DFT results

orthorhombic Nd2NCl3 (Pbcn) by r2SCAN => elastic constant (C44) 11.9 GPa, elastic constant (C55) 18.1 GPa, elastic constant (C66) 35.9 GPa
La2SbP (R-3m) by HSE06 => theoretical band gap with spin-orbit coupling 0.00 eV
monoclinic Ba2Mg2P3 (barium magnesium phosphide) (C2/m) by r²SCAN+rVV10 => distance to the next valence band 0.52 eV
orthorhombic BiPS4 (Ibca) by r²SCAN+rVV10 => mean Bader charge (Bi) 1.45 e, mean Bader charge (P) 1.58 e, mean Bader charge (S) -0.76 e
triclinic C6H12N2O8S2 (P-1) by r²SCAN+rVV10 => electrons per atom (filled shells, C 2p) 2.8, band centre from the valence band top (filled shells, C 2p) -4.10 eV, electrons per atom (filled shells, H 1s) 0.5, band centre from the valence band top (filled shells, H 1s) -6.65 eV, electrons per atom (filled shells, O 2p) 4.9, band centre from the valence band top (filled shells, O 2p) -3.24 eV
tetragonal RaLaMgRuO6 (I-4) by r2SCAN => largest spin moment within a sphere 1.53 μB
monoclinic intermetallic Ba2Sr6In (Pm) by r2SCAN => volume 55.2 Å³/atom
BaAg2SbCl8 (P-1) by r²SCAN+rVV10 => mean Bader basin volume (Ag) 20.2 Å³, mean Bader basin volume (Ba) 28.1 Å³, mean Bader basin volume (Sb) 16.6 Å³, mean Bader basin volume (Cl) 30.6 Å³
orthorhombic GaSiP3 (Pnma) by r2SCAN => field gradient Vzz (Ga) -7.46 ×10²¹ V/m², field gradient's asymmetry (Ga) 0.12, quadrupole coupling size (Ga) 30.8 MHz, highest NQR line (Ga) 15.4 MHz, field gradient Vzz (Si) -0.54 ×10²¹ V/m², field gradient's asymmetry (Si) 0.52
Ta3Mo5 (P2/m) by r2SCAN => states at Fermi level with spin-orbit coupling 0.48 per eV per atom
hexagonal ZrCoC (zirconium cobalt carbide) (P-62m) by r2SCAN => bulk modulus 235 GPa
rhombohedral Ag3ZrBr8 (silver zirconium bromide) (R-3m) by r²SCAN+rVV10 => net moment 0.08 μB/atom
VMo5Rh6 (Immm) by r2SCAN => absorption of a small sphere in water (400 to 700 nm) 7.1 μm²/μm³, absorption of a small sphere in water (700 to 1350 nm) 2.9 μm²/μm³
tetragonal intermetallic HfZr2Zn (P4/mmm) by r2SCAN => quadrupole coupling size (Zr) 1.65 MHz, highest NQR line (Zr) 0.496 MHz, field gradient Vzz (Zn) -1.84 ×10²¹ V/m², field gradient's asymmetry (Zn) 0.00, quadrupole coupling size (Zn) 5.43 MHz, highest NQR line (Zn) 1.63 MHz
TiPd4Al (C2/m) by r2SCAN => reflectance (450 nm) 56 %, reflectance (550 nm) 51 %, reflectance (633 nm) 53 %, reflectance (650 nm) 53 %
trigonal NaLiCdTe2 (sodium lithium cadmium telluride) (P3m1) by r²SCAN+rVV10 => theoretical band gap 1.52 eV